HSE predicts that triclinic Li<sub>6</sub>Mn<sub>2</sub>O<sub>7</sub> (#2) has a calculated energy band gap of 3.68 eV.
HSE gives rhombohedral Ca<sub>2</sub>N<sub>2</sub>Pu (#166) a calculated energy band gap of 0.00 eV.
HSE predicts that LiPdF4 (P21/c) has a calculated energy band gap of 2.81 eV.
HSE gives monoclinic C<sub>4</sub>H<sub>4</sub>Cl<sub>4</sub>O<sub>3</sub> (#14) a calculated energy band gap of 6.39 eV.
HSE gives triclinic ClO<sub>4</sub>RuSr (#2) a calculated energy band gap of 1.57 eV.
HSE predicts that C17H14O6 (P-1) has a calculated energy band gap of 3.05 eV.
HSE predicts that Pa2H2SeS (P-3m1) has a calculated energy band gap of 0.00 eV.
HSE predicts that rhombohedral Fe<sub>8</sub>GeTi<sub>3</sub> (#160) has a calculated energy band gap of 0.00 eV.
r²SCAN+U predicts that triclinic Al<sub>19</sub>CrO<sub>30</sub> (#1) has a calculated energy band gap of 4.14 eV.
r²SCAN gives orthorhombic CuIr<sub>2</sub>Zr<sub>3</sub> (#65) a calculated energy band gap of 0.00 eV.
HSE gives tetragonal Cd<sub>4</sub>MgO<sub>5</sub> (#87) a calculated energy band gap of 1.33 eV.
r²SCAN gives cubic NPt<sub>2</sub>Zr<sub>4</sub> (#227) a calculated energy band gap of 0.00 eV.
HSE predicts that cubic Br<sub>6</sub>CuFr<sub>2</sub>Y (#225) has a calculated energy band gap of 4.09 eV.
HSE predicts that orthorhombic La<sub>2</sub>Se<sub>5</sub>SnZn (#36) has a calculated energy band gap of 0.92 eV.
HSE gives Li2Sc2TiS6 (C2/m) a calculated energy band gap of 1.73 eV.
HSE gives L10 CuAu (P4/mmm) a calculated energy band gap of 0.00 eV.